Within r2SCAN, Y2Cu7Al3 [P2/m] is found to have an average QTAIM atomic volume of Y of 15.4 Å^3, an average QTAIM atomic volume of Cu of 17.0 Å^3 and an average QTAIM atomic volume of Al of 11.6 Å^3.

Ba$_{4}$Ga$_{3}$Sn [Pmm2] was studied in r2SCAN, where its average QTAIM atomic volume of Ba equals 33.9 Å^3, its average QTAIM atomic volume of Ga equals 37.8 Å^3 and its average QTAIM atomic volume of Sn equals 45.3 Å^3.

Within r2SCAN, Ba$_{3}$SrPt$_{8}$ [R3m] is found to have an average QTAIM atomic volume of Ba of 21.6 Å^3, an average QTAIM atomic volume of Sr of 16.7 Å^3 and an average QTAIM atomic volume of Pt of 21.2 Å^3.

Within r2SCAN, AgAl$_{2}$ [P4/nmm] is found to have an average QTAIM atomic volume of Ag of 18.7 Å^3 and an average QTAIM atomic volume of Al of 15.1 Å^3.

Ce$_{2}$Cu$_{2}$Cd [C2/m] was studied in r2SCAN, where its average QTAIM atomic volume of Ce equals 23.3 Å^3, its average QTAIM atomic volume of Cu equals 19.4 Å^3 and its average QTAIM atomic volume of Cd equals 30.8 Å^3.

Mg3ZnGa2 [Ibam] was studied in r2SCAN, where its average QTAIM atomic volume of Mg equals 7.4 Å^3, its average QTAIM atomic volume of Zn equals 19.6 Å^3 and its average QTAIM atomic volume of Ga equals 36.5 Å^3.

Within r²SCAN+rVV10, Rb6CrP4 [P63mc] is found to have an average QTAIM atomic volume of Rb of 30.0 Å^3, an average QTAIM atomic volume of Cr of 11.8 Å^3 and an average QTAIM atomic volume of P of 40.9 Å^3.

Within r2SCAN, La$_{4}$CuGa [P2$_{1}$/m] is found to have an average QTAIM atomic volume of La of 27.9 Å^3, an average QTAIM atomic volume of Cu of 28.9 Å^3 and an average QTAIM atomic volume of Ga of 32.2 Å^3.

Ta$_{4}$NbSn [C2/m] was studied in r2SCAN, where its average QTAIM atomic volume of Ta equals 18.2 Å^3, its average QTAIM atomic volume of Nb equals 16.7 Å^3 and its average QTAIM atomic volume of Sn equals 22.2 Å^3.

Nb$_{3}$Ir$_{4}$Ga [P4/mmm] was studied in r2SCAN, where its average QTAIM atomic volume of Nb equals 12.6 Å^3, its average QTAIM atomic volume of Ir equals 18.7 Å^3 and its average QTAIM atomic volume of Ga equals 9.8 Å^3.

Within r²SCAN+rVV10, K$_{2}$CaZnBi$_{2}$ [Ibam] is found to have an average QTAIM atomic volume of K of 25.4 Å^3, an average QTAIM atomic volume of Ca of 16.5 Å^3, an average QTAIM atomic volume of Zn of 21.1 Å^3 and an average QTAIM atomic volume of Bi of 60.1 Å^3.

AcAg$_{2}$Ge$_{2}$ [I4/mmm] was studied in r2SCAN, where its average QTAIM atomic volume of Ac equals 25.6 Å^3, its average QTAIM atomic volume of Ag equals 20.6 Å^3 and its average QTAIM atomic volume of Ge equals 21.7 Å^3.

Ag$_{2}$AsS$_{3}$ [Imm2] was studied in r2SCAN, where its average QTAIM atomic volume of Ag equals 21.9 Å^3, its average QTAIM atomic volume of As equals 17.6 Å^3 and its average QTAIM atomic volume of S equals 24.8 Å^3.

Within r2SCAN, Mg$_{3}$Pd$_{2}$Ga$_{3}$ [Cmcm] is found to have an average QTAIM atomic volume of Mg of 6.7 Å^3, an average QTAIM atomic volume of Pd of 26.9 Å^3 and an average QTAIM atomic volume of Ga of 22.7 Å^3.

V$_{2}$CoPd$_{9}$ [P4/mmm] was studied in r2SCAN, where its average QTAIM atomic volume of V equals 10.0 Å^3, its average QTAIM atomic volume of Co equals 11.4 Å^3 and its average QTAIM atomic volume of Pd equals 15.8 Å^3.

BaNiPdGe$_{2}$ [I$\bar{4}$m2] was studied in r2SCAN, where its average QTAIM atomic volume of Ba equals 26.5 Å^3, its average QTAIM atomic volume of Ni equals 15.8 Å^3, its average QTAIM atomic volume of Pd equals 20.6 Å^3 and its average QTAIM atomic volume of Ge equals 22.1 Å^3.

La$_{2}$Au$_{3}$Ga$_{4}$Sn [P$\bar{4}$m2] was studied in r2SCAN, where its average QTAIM atomic volume of La equals 22.9 Å^3, its average QTAIM atomic volume of Au equals 26.0 Å^3, its average QTAIM atomic volume of Ga equals 16.6 Å^3 and its average QTAIM atomic volume of Sn equals 24.0 Å^3.

Within r²SCAN+U, BaIn$_{2}$TiF$_{8}$ [P2/m] is found to have an average QTAIM atomic volume of Ba of 25.7 Å^3, an average QTAIM atomic volume of In of 29.6 Å^3, an average QTAIM atomic volume of Ti of 6.5 Å^3 and an average QTAIM atomic volume of F of 15.8 Å^3.

Ba$_{3}$SrGa$_{2}$ [Pmc2$_{1}$] was studied in r2SCAN, where its average QTAIM atomic volume of Ba equals 34.7 Å^3, its average QTAIM atomic volume of Sr equals 26.7 Å^3 and its average QTAIM atomic volume of Ga equals 53.3 Å^3.

Within r2SCAN, Ca$_{7}$Mg$_{6}$Si$_{14}$ [P6/mmm] is found to have an average QTAIM atomic volume of Ca of 14.4 Å^3, an average QTAIM atomic volume of Mg of 7.6 Å^3 and an average QTAIM atomic volume of Si of 32.9 Å^3.

Within r2SCAN, LaPd$_{3}$P [Aea2] is found to have an average QTAIM atomic volume of La of 20.8 Å^3, an average QTAIM atomic volume of Pd of 19.3 Å^3 and an average QTAIM atomic volume of P of 14.9 Å^3.

Within r2SCAN, ZnGa4 [Fmmm] is found to have an average QTAIM atomic volume of Zn of 16.1 Å^3 and an average QTAIM atomic volume of Ga of 17.9 Å^3.

Within r²SCAN+rVV10, C$_{14}$H$_{32}$N$_{2}$O$_{8}$P$_{2}$ [P$\bar{1}$] is found to have an average QTAIM atomic volume of C of 7.4 Å^3, an average QTAIM atomic volume of H of 6.5 Å^3, an average QTAIM atomic volume of P of 19.2 Å^3, an average QTAIM atomic volume of O of 14.1 Å^3 and an average QTAIM atomic volume of N of 16.6 Å^3.

Within r2SCAN, Sc$_{3}$Ag$_{4}$Sn$_{4}$ [Immm] is found to have an average QTAIM atomic volume of Sc of 13.7 Å^3, an average QTAIM atomic volume of Ag of 21.3 Å^3 and an average QTAIM atomic volume of Sn of 28.1 Å^3.